First-principles data

1. Ba(N3)2 (P21/m): r²SCAN static dielectric constant 6.9; vs lab value: static permittivity 7.7
2. Mo1 Se2 (No. 187): r²SCAN and r²SCAN+rVV10 static dielectric constant 11.4; vs lab value: Mo1 Se2 (2H, P63/mmc): static permittivity 17.8 (in the basal plane, infrared reflectivity)
3. Ba3 Cs2 Cu2 S10 Sb2 (No. 12): r²SCAN and r²SCAN+rVV10 static dielectric constant 11.9
4. S2 Se1 (No. 1): r²SCAN and r²SCAN+rVV10 static dielectric constant 5.4
5. Mn1 O8 Pb1 S2 (No. 96): r²SCAN+U and HSE06 static dielectric constant 13.0
6. N2TeSe2 (C2/m): r²SCAN and r²SCAN+rVV10 static dielectric constant 71.9
7. LiNbO3-type MnTiO3: r²SCAN+U and HSE06 static dielectric constant 29.5; vs lab value: MnTiO3 (R-3): static permittivity 20.4 (ceramic, at microwave frequency)
8. Ag1 As2 Ga3 Se2 (No. 115): r²SCAN static dielectric constant 12.5
9. TiVO4 (Pmn21): r²SCAN+U and HSE06 static dielectric constant 26.0
10. Au2 F8 Mn1 (No. 14): r²SCAN+U and HSE06 static dielectric constant 5.7
11. As2 P1 (No. 8): r²SCAN and r²SCAN+rVV10 static dielectric constant 12.6
12. B4 S7 Sn1 (No. 31): r²SCAN static dielectric constant 12.7
13. Cd1 Te3 Zn2 (No. 9): r²SCAN and r²SCAN+rVV10 static dielectric constant 10.5
14. Ag4 O4 S1 Te1 (No. 198): r²SCAN static dielectric constant 11.5
15. Ag2 S1 Se2 Sn1 (No. 36): r²SCAN and r²SCAN+rVV10 static dielectric constant 12.4
16. Cl2 H12 Sr7 (No. 174): r²SCAN static dielectric constant 9.1